Calculated properties

We ran DD-RSH-CAM on Tl3BO3 (P63/m) and found that its calculated max. energy gap near E$_F$ is 2.409 eV and its calculated electronic gap between occupied and empty levels is 2.409 eV. We ran HSEsol on Mg$_2$Pb$_3$S$_4$Se(11-20) surface (R-3m) (thickness t = 8.0 Å) (remark: doubtful: the cells may differ in a second way, such as a distortion that only some of them made, so their differences needn't come from the stated change) and found that its ionisation energy is 5.50 eV. When NiGeO$_3$(11-20) surface (R-3) (thickness t = 9.9 Å) is calculated with HSE03, the ionisation energy is 7.87 eV. When a V$_{H}$[0] center (site 1 of 2) in Li$_3$H$_3$N$_2$ (Pm) (32 atoms/cell) is calculated with TASK, the calculated max. energy gap near E$_F$ is 2.118 eV and the calculated electronic gap between occupied and empty levels is 0.818 eV. When a Fe$_{Pt}$ center in L12 PtNi$_3$ (Pm-3m) (1-in-8 replacement) is calculated with DFT-PBEsol, the density of states within about 0.4 eV of the Fermi energy is 1.439 states/eV per atom, the spin polarization near the Fermi level is -49.70 %, the net spin magnetization integrated over the cell is 21.25 μ_B and the highest spin moment of any atom is 2.896 μ_B. When a (11-20) slab of barium hexafluoroplumbate (BaPbF$_6$) (R-3) (thickness t = 7.4 Å) is calculated with DFT-r2SCAN, the ionisation energy is 9.78 eV. When Ca3Cu2Mn2Sb4 (P-3m1) is calculated with BLYP, the density of states within about 0.4 eV of the Fermi energy is 0.351 states/eV per atom and the highest spin moment of any atom is 3.944 μ_B. When the Y-Pt-In-Al compound Y$_2$Pt$_4$InAl (P-3m1) is calculated with r2SCAN+SOC, the density of states within about 0.2 eV of the Fermi energy is 0.506 states/eV per atom. We ran r2SCAN+D3(BJ) on a (11-20) slab of Mg-Ti-Rh compound Mg$_3$TiRh$_4$ (R-3m) (thickness t = 8.7 Å) (remark: doubtful: it includes the strain energy of another functional's geometry) and found that its surface energy is 2.25 J/m^2. We ran MACE-MPA-0 (machine-learned potential) on Sc$_3$BiSbTe (C2) and found that its v$_t$ (polycrystal) is 2.451 km/s and its θ$_D$ from elastic constants is 272.5 K. When a (11-20) film of RbBS$_2$ (thickness t ≈ 8 Å) is calculated with vdW-DF-C09, the calculated min. direct gap is 2.697 eV. When ZnIn$_5$As$_5$Sb (Fmm2) (dopant pair: middle) is calculated with DFT-HSE06 (remark: doubtful: it includes the strain energy of another functional's geometry), the pair interaction energy (negative = attractive) is 0.005 eV.